1. PbSe, sheet: HSE06@PBE ionization potential 4.60 eV
2. ZrBr2, nanosheet: HSE06@PBE ionization potential 4.48 eV
3. GeBi2Se2Te2, nanosheet: r2SCAN+rVV10 (remark: doubtful) ionization potential 6.16 eV
4. ZrSSe, nanosheet: r2SCAN+rVV10 (remark: doubtful) ionization potential 6.26 eV
5. SnSe2, nanosheet, +3% in-plane biaxial strain: PBE ionization potential 6.28 eV
6. WMoS4, nanosheet: PBE ionization potential 5.81 eV
7. BiAs3Se3Te3, sheet: PBEsol (remark: doubtful) ionization potential 5.08 eV
8. As2Se3, nanosheet, +1.6% in-plane biaxial strain: PBE+D3 ionization potential 5.51 eV
9. Mo3S4Se2, nanosheet, -0.5% in-plane biaxial strain: r2SCAN (remark: doubtful) ionization potential 6.21 eV
10. SnTe2, sheet: HSEsol ionization potential 5.61 eV
11. Ge2TeSe, nanosheet, +1% uniaxial strain along the shortest lattice vector: PBE ionization potential 4.45 eV
12. VOCl, sheet, -2% biaxial strain in its plane: r2SCAN ionization potential 5.68 eV